According to r2SCAN+rVV10, Hf0.5Zr0.5O2:Sn (polar orthorhombic, Pca2_1) with Sn on 6.25% of cation sites and 3.12% of O sites vacant, the vacancies uncompensated (fully relaxed Hf15Zr15Sn2O62 supercell, one special quasi-random structure) has an effective coordination number of Sn of 4.8, a mean bond distance of Sn to its bonded neighbours of 2.269 angstrom, an effective coordination number of Hf of 6.6, a mean bond distance of Hf to its bonded neighbours of 2.125 angstrom, an effective coordination number of Zr of 6.6 and a mean bond distance of Zr to its bonded neighbours of 2.139 angstrom. At the r2SCAN+rVV10 level, the perovskite phase of SrSnO3 ((001)-oriented film under -3% biaxial strain, space group I4/mcm) (remark: not checked against measurements) shows an effective coordination number of Sn of 5.9, a maximum deviation of tin from its ideal crystallographic position of 0.00 angstrom and a maximum deviation of oxygen from its ideal crystallographic position of 0.47 angstrom. At the r2SCAN+rVV10 level, perovskite (BaTiO3)_8 containing 2 substitutional Sn at Ti positions (one SQS supercell relaxed to zero stress, Cm symmetry) (remark: not checked against measurements) shows an effective coordination number of Sn of 6, a maximum deviation of tin from its ideal crystallographic position of 0.04 angstrom, an average Ti–ligand bond length of 1.943 angstrom, a smallest nearest-neighbor distance around Ti of 1.839 angstrom, an effective coordination number of Ti of 5 and a maximum deviation of titanium from its ideal crystallographic position of 0.19 angstrom. At the r2SCAN+rVV10 level, tin-doped tetragonal-phase ZrO2 (P42/nmc), doping level 12.5% of cation sites (fully relaxed Zr28Sn4O64 supercell, one special quasi-random structure) shows an effective coordination number of Sn of 5.5, a mean bond distance of Sn to its bonded neighbours of 2.056 angstrom, an effective coordination number of Zr of 6.4, a mean bond distance of Zr to its bonded neighbours of 2.142 angstrom, an effective coordination number of O of 3.1 and a mean bond distance of O to its bonded neighbours of 2.132 angstrom. According to r2SCAN+rVV10, tin-doped tetragonal-phase ZrO2 (P42/nmc), doping level 6.25% of cation sites (fully relaxed Zr30Sn2O64 supercell, one special quasi-random structure) has an effective coordination number of Sn of 5.4, a mean bond distance of Sn to its bonded neighbours of 2.058 angstrom, an effective coordination number of Zr of 6.6, a mean bond distance of Zr to its bonded neighbours of 2.152 angstrom, an effective coordination number of O of 3.3 and a mean bond distance of O to its bonded neighbours of 2.146 angstrom. According to r2SCAN+rVV10, polar orthorhombic (Pca21) Hf0.5Zr0.5O2 with Sn on 18.8% of the cation sites (fully relaxed Hf13Zr13Sn6O64 supercell, one special quasi-random structure) has an effective coordination number of Sn of 6.2, a mean bond distance of Sn to its bonded neighbours of 2.102 angstrom, an effective coordination number of Hf of 6.7, a mean bond distance of Hf to its bonded neighbours of 2.129 angstrom, an effective coordination number of Zr of 6.7 and a mean bond distance of Zr to its bonded neighbours of 2.143 angstrom. At the r2SCAN+rVV10 level, a periodic stack of TiO2 and SnO2 (110) layers sharing one rutile lattice (alternating 1 and 3 cation layers, zero stress, space group Pm) (remark: not checked against measurements) shows an effective coordination number of Sn of 6, a maximum deviation of tin from its ideal crystallographic position of 0.06 angstrom and a maximum deviation of oxygen from its ideal crystallographic position of 0.09 angstrom. According to r2SCAN+rVV10, the P21/c monoclinic phase of HfO2 with Sn dopants occupying 6.25% of cation sites (fully relaxed Hf30Sn2O64 supercell, one special quasi-random structure) has an effective coordination number of Sn of 6.5, a mean bond distance of Sn to its bonded neighbours of 2.111 angstrom, an effective coordination number of Hf of 6.7, a mean bond distance of Hf to its bonded neighbours of 2.126 angstrom, an effective coordination number of O of 3.4 and a mean bond distance of O to its bonded neighbours of 2.126 angstrom. At the r2SCAN+rVV10 level, Sn-doped t-ZrO2 (P42/nmc) with 6.25% cation substitution and 1.56% of O sites vacant, the vacancies left uncompensated (fully relaxed Zr30Sn2O63 supercell, one special quasi-random structure) shows an effective coordination number of Sn of 4.9, a mean bond distance of Sn to its bonded neighbours of 2.118 angstrom, an effective coordination number of Zr of 6.5, a mean bond distance of Zr to its bonded neighbours of 2.147 angstrom, an effective coordination number of O of 3.2 and a mean bond distance of O to its bonded neighbours of 2.145 angstrom. According to r2SCAN+rVV10, tetragonal (P42/nmc) ZrO2 with Sn on 37.5% of the cation sites (stress-free, one quasi-random Zr20Sn12O64 cell) has an effective coordination number of Sn of 5.7, a mean bond distance of Sn to its bonded neighbours of 2.061 angstrom, an effective coordination number of Zr of 6.1, a mean bond distance of Zr to its bonded neighbours of 2.132 angstrom, an effective coordination number of O of 2.9 and a mean bond distance of O to its bonded neighbours of 2.104 angstrom. At the r2SCAN+rVV10 level, non-polar Pbcn-phase HfO2:Sn (3.12% cation-site substitution) with uncompensated vacancies on 1.56% of the O sites (fully relaxed Hf31SnO63 supercell, one special quasi-random structure) shows an effective coordination number of Sn of 4.5, a mean bond distance of Sn to its bonded neighbours of 2.207 angstrom, an effective coordination number of Hf of 5.8, a mean bond distance of Hf to its bonded neighbours of 2.078 angstrom, an effective coordination number of O of 2.9 and a mean bond distance of O to its bonded neighbours of 2.080 angstrom.